- BeZnGe₂As₄ (space group I-4), carbon on the arsenic site: HSE06 (0/-1) thermodynamic transition level above the valence band edge 0.03 eV, (0/-1) thermodynamic transition level below the conduction band edge 1.28 eV